Simulation summary

At the vdW-DF-cx level, N₂NbTi in P4/mmm ((001)-plane biaxial strain: +0.8%) shows a mean atomic volume of 10.3 Å³/atom.
According to rVV10, F₂H₃NOPbS in P-1 (pressure: 0.5 GPa) has a mean atomic volume of 13.7 Å³/atom.